Formula; Symmetry; Case; experimental value; Functional; Remark; Result
monoclinic C₇H₃F₂As; #11; -; -; rVV10; doubtful; mh* (harmonic average over directions) 2.574 m₀
cubic AlCo₂Si; #225; antiferromagnetic order between adjacent (111) planes; -; PBEsol; -; V/N 10.7 Å³/atom
tetragonal PdCo₂Fe₅; #119; +0.5% (001) biaxial strain; -; r²SCAN; -; magnetic moment per atom 2.23 μ_B/atom
rhombohedral V₂Ti₂C₃; #160; -; -; PET-OMAD-S (machine-learned potential); -; V/N 10.3 Å³/atom
pavonite (Bi₃AgS₅); -; (100) in-plane biaxial strain of +3%, no out-of-plane cell relaxation; -; PBEsol; -; "strain-induced change in total energy 13.77 meV per atom; mean biaxial stress (tension positive) 2.884 GPa"
monoclinic Cu₇LiO₄; #12; -; -; AM05; -; mh* (harmonic average over directions) 0.473 m₀
monoclinic C₁₈H₈N₄O₂; #12; under 6 GPa; -; HSE06+D3; doubtful; electron effective mass m* 1.46 m₀
hexagonal tungsten monocarbide; #194; -; WC (α, P-6m2): formation enthalpy -40 kJ/mol (single crystal); RPA@r²SCAN; -; formation energy per atom 0.00 eV/atom
Ti3In; Cmcm; -; -; HSE06; -; formation energy per atom -0.15 eV/atom
Mn2AgSnSe4; I-42m; -; -; r²SCAN; -; "unit-cell parameter a 6.004 angstrom; lattice parameter c 12.05 angstrom; theoretical density 4.988 g/cm³; mean NN distance 2.568 angstrom"
cubic Al₄Ir₇CoMn₄; #215; -; -; TM; -; theoretical band gap 0.00 eV
tetragonal Rh₂ScYbTe₂; #115; -; -; PET-OMat-S (machine-learned potential); -; "elastic constant C44 54.96 GPa; ν (Hill average) 0.290; polycrystalline longitudinal sound velocity 4.497 km/s; vt (polycrystal) 2.444 km/s; θD from elastic constants 291.0 K"
monoclinic In₄Pd₂CaSrSi₂; #5; -; -; HSE06; -; V/N 22.3 Å³/atom
triclinic PtHf₃Se₈; #1; P1-ordered; -; PET-OMAD-S+D3(BJ) (machine-learned potential); -; "VRH shear modulus G 25.47 GPa; E_VRH 64.29 GPa; Γ-point frequency of the computational cell's topmost phonon branch 238.4 1/cm; ν (Hill average) 0.262"
Au5Al3; Cmmm; -; -; PBEsol; -; density of states within about 0.2 eV of the Fermi energy 0.229 states/eV per atom
orthorhombic In₄NP₂Sb; #25; -; -; HSE06; doubtful: it includes the strain energy of another functional's geometry; formation energy per atom -0.02 eV/atom
ZrTi2Se6; C2/m; -; -; rev-vdW-DF2; -; formation energy per atom -1.20 eV/atom
yuanjiangite (SnAu); -; +1.5% axial strain along [0001] at fixed cross-section; -; LAK; -; "density of states within about 0.2 eV of the Fermi energy 0.340 states/eV per atom; mean Fermi velocity ⟨vF⟩ 11.81 10⁵ m/s; uniaxial tensile stress (negative in compression) 1.253 GPa"
trigonal InTe₂; #164; +0.5% (101̄0) biaxial strain; -; r²SCAN+SOC; -; "density of states within about 0.2 eV of the Fermi energy 0.555 states/eV per atom; mean Fermi velocity ⟨vF⟩ 6.837 10⁵ m/s"
cubic CmPt₂; #227; under 3 GPa; -; PBEsol; -; "unit-cell parameter a 7.589 angstrom; theoretical density 19.37 g/cm³; mean NN distance 2.837 angstrom; shortest Cm–neighbor distance in the first coordination shell 3.146 angstrom; d_max (Cm to first-shell neighbours) 3.286 angstrom; volumetric change -1.581 %"
alpha-O; C2/m; at 4.5 GPa; O2 (α, C2/m) at ambient pressure: density 1538 kg/m³, or 1.538 g/cm³; HSE06+D3; -; "unit-cell parameter a 5.312 angstrom; unit cell dimension b 3.024 angstrom; lattice parameter c 3.922 angstrom; theoretical density 2.002 g/cm³; mean NN distance 1.207 angstrom; shortest O–neighbor distance in the first coordination shell 1.207 angstrom"
rhombohedral Cd₄SnS₃Se₂; #160; -; -; PET-OMAD-S (machine-learned potential); -; formation energy per atom -0.51 eV/atom
tetragonal SnInAu₂; #123; -; -; r²SCAN; -; "density of states within about 0.2 eV of the Fermi energy 0.391 states/eV per atom; elastic constant C11 86.81 GPa; elastic constant C12 75.08 GPa; elastic constant C13 75.28 GPa; elastic constant C33 87.92 GPa; elastic constant C44 -10.91 GPa"
orthorhombic ZrHf₅C₂P₂; #38; -; -; r²SCAN; -; density of states within about 0.2 eV of the Fermi energy 0.331 states/eV per atom